Calculated properties

Experimentally, CaF2 (Fm-3m) has a band gap of 12.0 eV (fluorite). At the PBEsol0 level, CaF2 in Fm-3m shows a calculated maximum gap around the Fermi energy of 10.20 eV and a calculated energy gap between occupied and unoccupied states of 10.20 eV.
According to LDA, an In3Te(001) slab in Pnma (16.1 Å slab) has a work function Φ of 4.2 eV.
At the PET-OMat-S (machine-learned potential) level, Ga4InN2P2Sb in Cm shows a formation energy of -0.2 eV per atom.
According to PBEsol, a neutral Cs monovacancy in cubic perovskite CsF3Fe (simulation box of 35 atoms) has a mean density of states in a window of roughly ±0.4 eV centred on EF of 0.659 states/eV per atom, a near-EF spin polarization of -100 %, a net magnetic moment of the simulation cell (spin only) of 29 Bohr magnetons and a highest spin magnetic moment among all atomic sites of 3.677 Bohr magnetons.
According to SevenNet-l3i5 (machine-learned potential), Cd substituting for Bi in Bi2GeTe4 in R-3m (substitution level 1/8) (remark: doubtful: it includes the strain energy of another functional's geometry) has an energy of substitution of 0.1 eV.
According to BEEF-vdW, Pt2Se6Te2TiZr in Cm has a mean density of states in a window of roughly ±0.4 eV centred on EF of 0.383 states/eV per atom.
According to MS1, S substituting for N (site 2 of 4) in Y6ScGaN8 in R-3m (1 in 24) has a calculated maximum gap around the Fermi energy of 0.730 eV and a calculated energy gap between occupied and unoccupied states of 0.000 eV.
At the HSE06 level, a neutral Cu monovacancy in AuCuGe2La in I-4m2 (25-atom supercell, elemental reference states) (remark: doubtful: it includes the strain energy of another functional's geometry) shows a formation enthalpy of 0.8 eV.
According to HSE06, a neutral Y interstitial in Y8GaAl2 in P-1 (33-atom cell, from the pure elements) (remark: doubtful: it includes the strain energy of another functional's geometry) has a formation enthalpy of 1.7 eV.
According to WC, the (11-20) surface of CaLaPd4Ga2 in P-6m2 (6.5 Å film) (remark: doubtful: it includes the strain energy of another functional's geometry) has a surface energy of 1.2 J/m^2.
According to HSE06, GdGe2Pt2 in P4/nmm has a mean density of states in a window of roughly ±0.2 eV centred on EF of 0.386 states/eV per atom, a near-EF spin polarization of 2.56 % and a highest spin magnetic moment among all atomic sites of 7.173 Bohr magnetons.
According to r²SCAN, the (10-10) surface of CoPtF6 in R-3 (4.3 Å film) has a magnetization M of 0.5 μB/atom.
Experiment gives undoped Mg2SiO4 (forsterite, Pnma) an optical gap of 7.5 eV (single crystal, onset of absorption, possibly excitonic, band gap may be higher, optical transmission). At the HSEsol level, Pt substituting for Mg (site 2 of 2) in Mg2SiO4 (dimagnesium silicate) in P-3m1 (x_Pt = 25%) shows a calculated maximum gap around the Fermi energy of 2.656 eV, a calculated energy gap between occupied and unoccupied states of 2.656 eV, a net magnetic moment of the simulation cell (spin only) of 2 Bohr magnetons and a highest spin magnetic moment among all atomic sites of 1.343 Bohr magnetons.
At the r²SCAN level, a Mn2NbTa3(110) slab in P4/mmm (8.7 Å slab) shows a mean density of states in a window of roughly ±0.2 eV centred on EF of 0.977 states/eV per atom.
At the LDA level, Si substituting for Ga (site 2 of 3) in As2Ga3In3N4 in P3m1 (substitution level 1/9) shows a mean density of states in a window of roughly ±0.4 eV centred on EF of 0.158 states/eV per atom.
According to HSE06, a neutral Ti monovacancy in Al3MoTi4 in P4/mmm (simulation box of 32 atoms) has a mean density of states in a window of roughly ±0.4 eV centred on EF of 0.430 states/eV per atom.